First-principles data

With RPBE, we obtain for diffusion of the pair of substitutional Ti and a vacancy on Al sites in bulk CsCl-type RhAl (remark: not checked against measurements) an Em of 2.62 eV.
With PBEsol on r2SCAN geometries, we obtain for Mo hopping between interstitial positions in nickel disilicide (Fm-3m, cubic) (remark: not checked against measurements; a lower path may be missing) a barrier to long-range 3D migration of 5.45 eV and a solution energy at the highest saddle point, relative to bulk Mo of 5.42 eV.